Calculated properties

compound; system; functional; remark; ΔE_mix vs. isostructural 2D SnSO4 and 2D SnSeO4 [meV per atom]
Sn2SeSO8; freestanding sheet; PBE; doubtful: it includes the strain energy of another functional's geometry; 1.375